Task: estimate the HSEsol result for substitutional Bi on the Te site in VPt<sub>2</sub>Se<sub>4</sub>Te<sub>2</sub> (C2/m, monoclinic) (site fraction 1/6).
Answer: net spin moment of the cell 4.811 μB and largest spin moment on one atom 1.893 μB

Q: What does DFT-PBEsol give for MgRh<sub>2</sub>In (Cmcm, orthorhombic)?
A: The density of states within about 0.4 eV of the Fermi level is 0.374 states/eV per atom.

Task: estimate the DFT-r2SCAN result for Ca6S5 (C2/m).
Answer: calculated widest gap near the Fermi level 2.195 eV and calculated gap between filled and empty levels 0.495 eV

Q: What does DFT (LDA) give for the Cs<sub>2</sub>SnCl<sub>4</sub>Br<sub>2</sub>(100) surface (I4/mmm, tetragonal) (thickness t = 3.8 Å)?
A: The ionization energy is 6.62 eV.